DFT results

r²SCAN run on Ba3Hf2SnO9 (space group P-3m1) finished: volume per atom = 14.4 Å3/atom